Calculated properties

Formula & Symmetry & Case & Method & Remark & Result \\
\hline
free pair of neutral aluminum and barium atoms & - & best candidate found for the electronic ground state & scalar-relativistic r2SCAN & - & energy of the highest occupied orbital at an internuclear distance of 2 Å -2.62 eV; energy of the highest occupied orbital at an internuclear distance of 2.2 Å -2.40 eV; energy of the highest occupied orbital at an internuclear distance of 2.4 Å -2.82 eV; energy of the highest occupied orbital at an internuclear distance of 2.6 Å -2.99 eV \\
WN & Pm-3m & Co on N's site & PBEsol on r2SCAN geometries & not checked against measurements & solution energy of Co relative to bulk Co and N$_2$ 2.98 eV \\
amorphous SiO2 with 4.1 F per nm² & - & etch step (*O)2SiF2 + HF(g) + NH3(g) → (*O)SiF3 + *OH + NH3(g) (HF breaking the Si-O back bond, with NH3 as the proton's relay), at the Si that starts bonded to F at 1.56, F at 1.58, O at 1.60 and O at 1.61 Å, whose 1.61 Å bond breaks, 1.45 nm² cell & r2SCAN+rVV10 & not checked against measurements; one patch of a glass that a learned potential made; one site of one small amorphous model; the surface is metastable, as it has a lower form & ΣE(isolated products) − ΣE(isolated reactants) -0.39 eV; energy of the adsorbed products relative to the separated reactants -1.18 eV; desorption energy of the gas-phase product 0.79 eV \\
AlN(10$\bar{1}$0) with 1 ML NH$_2$ atop surface Al and 1 ML H atop surface N (one per site) & - & gain peak (mostly the antisymmetric C-H stretch of CH3 bonded to Si; the lower in wavenumber of 2 such) in the infrared difference spectrum (after less before, reacting groups only, field normal to the surface, 20 cm-1 line width) of the step N-H* + SiMe3(NMe2) → N-SiMe3* + HNMe2, A$_{cell}$ = 0.9 nm² & r2SCAN+rVV10 & not checked against measurements; the product may have lower forms & IR intensity increase ΔI per cell, as one line of the same peak height 12 km/mol \\
amorphous indium gallium zinc oxide with an atomic ratio of In:Ga:Zn = 5:1:6 & - & In atom (bonded to 5 O; 2.76 Å from the defect) at an O vacancy (charge +2; the missing O was bonded to 1 In, 1 Ga and 1 Zn; nearest metals Zn at 2.4 Å, Ga at 2.7 Å, In at 2.8 Å, Zn at 3.2 Å and Zn at 3.3 Å) & HSE06 on r2SCAN geometries & such values missed their lab check, which had only other elements; a learned potential made the glass & C_Q (e²qQ/h) of ¹¹⁵In 324 MHz \\
the reaction AlHCl2* → AlCl2* + H* on Al/Ni-terminated NiAl(110) & - & - & harmonic transition-state theory on RPBE//rev-vdW-DF2 & - & lg(k$_{fwd}$/s⁻¹) at 200 °C 13.0; lg(k$_{fwd}$/s⁻¹) at 300 °C 13.0; lg(k$_{fwd}$/s⁻¹) at 400 °C 13.1; log10 of the reverse reaction rate per site in s⁻¹ at unit coverages and 300 °C 11.5; log10 of the reactive sticking coefficient at 300 °C 0.0 \\
AlI adsorbed on Al-terminated γ-TiAl(110) & - & - & optB88-vdW//rev-vdW-DF2 & the same calculation in rev-vdW-DF2 missed its lab check & chemisorption or physisorption energy (negative if bound) -2.39 eV; formation energy (reference species: Al(s), HI(g), H$_2$(g)) -2.07 eV \\
monoclinic HfO$_2$ & - & titanium at an interstitial site, charge +3, spin 1/2, about C1 symmetry, nucleus: O with 1 Ti at 1.95 Å and 3 Hf at 2.13 to 2.23 Å, 1.95 Å from the atom with the most spin & DFT-HSE06 & - & ¹⁷O HFC principal value A$_{ii}$ (lowest in magnitude) 4.48 MHz; ¹⁷O HFC principal value A$_{ii}$ (second largest in magnitude) 5.00 MHz; largest-magnitude principal value of the ¹⁷O hyperfine tensor -15.9 MHz; A$_{iso}$^core(¹⁷O) 3.84 MHz \\
diamond cubic Si & No. 227 & substitutional arsenic dopant complexed with a substitutional zinc dopant, charge +1, spin 1, about C3v symmetry, nucleus: Si with 4 Si at 2.35 to 2.37 Å, 3.86 Å from the atom with the most spin, mean of 6 alike & PBEsol on HSE06 geometries & the ground state is unsure; probably depends on the cell's size & spin density integrated over the atom's Voronoi cell 0.032 electrons \\
non-crystalline InGaZnO$_4$ & - & O atom (bonded to 1 Ga and 2 Zn; 3.46 Å from the defect) at an O vacancy (charge +2; the missing O was bonded to 1 Ga and 2 Zn; nearest metals Zn at 2.3 Å, Zn at 3.0 Å, Ga at 3.4 Å, Zn at 3.5 Å and Ga at 3.6 Å) & DFT-r2SCAN & such values missed their lab check; a learned potential made the glass; includes a lasting rearrangement of the glass & ¹⁷O quadrupole coupling C_Q (eQV_zz/h) 4.28 MHz; EFG asymmetry parameter η 0.51 \\
atomic zinc adsorbed on copper (111) & - & - & rev-vdW-DF2 & - & nearest-neighbour Zn_ads–Cu_surf distance 2.47 Å \\
surface reaction MoO$_2$(NH$_2$)Cl(ads) → MoO$_2$(NH)Cl(ads) + H(ads) on the Mo/N-terminated (001) plane of β-Mo$_2$N & - & - & rev-vdW-DF2 & - & nitrogen-hydrogen distance in the activated complex (bond being broken) 1.49 Å; magnitude of the TS imaginary frequency with the slab atoms held fixed 1343 cm^-1; transition-state net Bader charge of the adsorbate -1.76 e; ΔZPE‡ (forward) -0.21 eV \\
reaction cyclo[C(CH(CH3)2)CHCH2C(CH3)CHCH]* → cymene* + H* on Ru(0001) & - & cymene: p-cymene & rev-vdW-DF2 & this method missed its lab check & E$_a$ from the adsorbed reactant 0.42 eV \\
O at an interstitial site in amorphous In-Ga-Zn oxide (In:Ga:Zn = 2:3:1 at. ratio) & - & where, in charge state 0, a peroxide bond joins an O with 2.16 and 2.26 Å bonds to In and an O with 2.16 and 2.24 Å bonds to In, E$_F$ at the conduction band bottom, referenced to half the energy of O$_2$ & DFT-r2SCAN & a learned potential made the glass; not checked against measurements, and a related check on crystals missed; a single hole may be bound too weakly; one site in one model & energy of formation for charge state -1 -0.37 eV \\
gas-phase reaction SiI3OH → SiI2O + HI & - & - & ωB97M(2)//PBE0-D3(BJ) & the same calculation in ωB97M-V missed its lab check on main-group barriers; the saddle lies below the separated products & ΔH‡ at 298 K for one step 225.6 kJ mol⁻¹ \\
a free-standing (011) film of 8 cation layers cut from non-polar orthorhombic (Pbcn) ZrO2 & - & indexed on a 5.0 × 5.6 × 5.2 Å cell, bare & HSE06 on r2SCAN+rVV10 geometries & not checked against measurements; the Pbcn crystal isn't quite a minimum; the film left that phase as it relaxed, and what it became depends on the search & surface excess energy per unit area relative to the parent crystal, averaged over both sides 1.519 J m⁻²; ΔE vs. bulk monoclinic (P21/c) 567.6 meV per cation; abs. face-to-face vacuum-level offset 0.01 eV \\
free pair of neutral calcium and bromine atoms & - & head-on approach along the lowest potential curve found, at the stated c.m. energy & scalar-relativistic Hartree-Fock & not checked against measurements & minimum approach distance at an energy of 1 eV 1.977 Å; minimum approach distance at an energy of 3 eV 1.886 Å; minimum approach distance at an energy of 10 eV 1.689 Å; minimum approach distance at an energy of 30 eV 1.415 Å; minimum approach distance at an energy of 100 eV 1.074 Å; minimum approach distance at an energy of 300 eV 0.798 Å \\
gas-phase reaction CoCp(CO)2 + NH3 → Co(NH2)(CO)2 + CpH & - & - & CCSD(T)//PBE0-D3(BJ) & not checked against measurements; a ground state's spin is unsure; a large T1 diagnostic & enthalpy change of the reaction at 298 K 243.9 kJ mol⁻¹ \\
NTa & No. 225 & randomly distributed Al_Ta substitutional defects, 5.8 defects per 100 lattice sites, i.e. 12% of the Ta sublattice, static lattice, directionally averaged & PBEsol + Kubo-Greenwood & not checked against measurements; may be somewhat high, as the method gives the perfect crystal a resistivity too; the perfect host distorts too; part may come from the host's own distortion & residual electrical resistivity 74.9 μΩ cm; residual electrical resistivity normalized by defect concentration 13 μΩ cm per % of sites \\
wurtzite CdS & - & fluorine at an interstitial site & r2SCAN+rVV10 with HSE06 band edges & a lower state may be missing & highest stable defect charge state 1 e; lowest stable charge state -1 e \\
BCuIr & No. 43 & DFT-r2SCAN optimised structure, c$_0$ < a$_0$ < b$_0$ & HSE06 + Boltzmann transport with a constant mean free path & not checked against measurements & transverse orbital magnetoresistance ratio averaged over three axes for field times mean free path of 100 T nm 2.6 %; transverse orbital magnetoresistance ratio averaged over three axes for field times mean free path of 1000 T nm 73 %; longitudinal orbital MR ratio [ρ(B) − ρ(0)]/ρ(0) at Bℓ = 100 T nm, three-axis mean 1.3 %; longitudinal orbital MR ratio [ρ(B) − ρ(0)]/ρ(0) at Bℓ = 1000 T nm, three-axis mean 21 % \\
the reaction SiClN(C(CH3)(NCH3))(CH3)* → SiN(C(CH3)(NCH3))(CH3)* + Cl* on Ru/Si-terminated CsCl-type RuSi(110) & - & - & harmonic transition-state theory on optB88-vdW//rev-vdW-DF2 & the same calculation in rev-vdW-DF2 missed its lab check on barriers; the surface itself rearranges & lg(k$_{fwd}$/s⁻¹) at 200 °C 1.9; lg(k$_{fwd}$/s⁻¹) at 300 °C 3.8; lg(k$_{fwd}$/s⁻¹) at 400 °C 5.1 \\
the aqueous cleavage of the Ge-H bond of GeH(GeH3)2-H (a cluster model of germanium) by F⁻ & - & 3 further explicit waters, etchant at 1 mol/L, direct path with no adduct & ωB97M-V/SMD//B3LYP-D4 & this method missed its lab check & electronic complexation energy (reactant complex minus separated reactants) -24.7 kJ mol⁻¹; electronic energy of the transition state relative to the separated reactants (Ge-F forms, Ge-H breaks and H transfer) 123.0 kJ/mol; electronic energy change from the isolated reactants to the product complex 16.8 kJ mol⁻¹ \\
initially clean w-ZnO(10$\bar{1}$0) with 0.7 nm⁻² O exchanged for S & - & A = 1.34 nm² per surface cell & RPBE//r2SCAN+rVV10 & - & vacuum potential energy step change from the unmodified surface, relative to the deep-slab potential 0.12 eV \\
clean TiN(100) & - & N atom (bonded to 3 Si, and to Ti of the surface) of intact adsorbed trisilylamine, coverage = 0.86/nm2 & RPBE ΔSCF on r2SCAN+rVV10 geometries & not checked against measurements; at best metastable, as a reacted form is lower & shift in N 1s core ionisation energy (binding energy plus adsorbate-free surface work function) relative to nitrogen attached to 3 Si in SiH$_3$(NSi$_2$H$_6$) gas -2.19 eV \\
amorphous oxide of In and Zn in the atomic ratio 1:2 & - & H atom (of a hydroxyl; nearest O at 0.972 and 2.21 Å; its O has Zn at 2.05 Å (which has 4 O), Zn at 2.23 Å (4 O), In at 2.29 Å (6 O), Zn at 2.44 Å (5 O)) at interstitial H (charge +1; as a hydroxyl; nearest metals Zn at 2.4 Å, Zn at 2.6 Å, Zn at 2.6 Å, In at 2.7 Å and Zn at 2.8 Å) & HSE06 on r2SCAN geometries & such values missed their lab check, which had only other elements; a learned potential made the glass & C_Q(²H) 0.278 MHz; EFG asymmetry parameter η 0.04 \\
A15 CoV$_3$ & - & DFT-r2SCAN optimised crystal structure & r2SCAN + Boltzmann transport with a constant relaxation time & this method missed its lab check on Hall coefficients for a constant mean free path & low-field Hall coefficient R$_0$ at T = 295 K 0.672 ×10⁻¹⁰ m³/C \\
wurtzite GaN with 4.17% Zn and 4.17% Zr on the cation sublattice & - & fully relaxed, one Ga$_{44}$Zn$_2$Zr$_2$N$_{48}$ SQS, uniform switching through the layered hexagonal (P6_3/mmc) structure & DFT-PBEsol & the same calculation in r2SCAN+rVV10 missed its lab check; real films switch at far lower fields & E$_c$ (intrinsic, max. path slope, forward) 34.3 MV/cm; intrinsic coercive field for backward switching, from the steepest slope of the energy path 33.6 MV/cm \\
3C-SiC (F-43m) with B on 0.926% of the C sites (4.5×10²⁰ cm⁻³) & - & periodic array of neutral dopants, at the undoped r2SCAN lattice, no spin-orbit coupling & TASK on r2SCAN geometries & not checked against measurements; its carriers are neither clearly free nor bound & conduction-band shift ΔE$_c$ relative to the undoped crystal, aligned at the host cores 0.021 eV; spectral weight retained by the conduction band edge 100 %; proportion of the CBM wavefunction residing on B 0.3 %; CBM spin splitting (minority − majority) 0.001 eV \\
amorphous indium gallium zinc oxide with an atomic ratio of In:Ga:Zn = 1:1:4 & - & Zn atom (bonded to 4 O; 3.30 Å from the defect) at an O vacancy holding one H (charge -1; as H on metal; the missing O was bonded to 4 Zn; nearest metals Zn at 1.1 Å, Zn at 1.6 Å, Zn at 2.2 Å, Zn at 3.2 Å and Zn at 3.3 Å) & LAK on r2SCAN geometries & such values missed their lab check; a learned potential made the glass; metals trap two of the electrons, and in HSE06 such forms are almost never as stable as charge +1; includes a lasting rearrangement of the glass & C_Q(⁶⁷Zn) -12.4 MHz \\
gas-phase reaction CH3C(CH3)O → CH3CO + CH3 & - & - & r2SCAN-D4//PBE0-D3(BJ) & - & molar reaction enthalpy at 298 K 326.3 kJ mol⁻¹ \\
H_i point defect near the interface of a-Al$_2$O$_3$ on a-InGa$_3$Zn$_2$O$_8$ & - & on the a-InGa$_3$Zn$_2$O$_8$ side, 1.4 Å from interface 2, bonds: 1 O at charge +1, 2 Ga at charge -1 & TASK & one site in one model; the same calculation in HSE06 missed its lab check & defect effective U parameter centered on charge state 0 -3.77 eV \\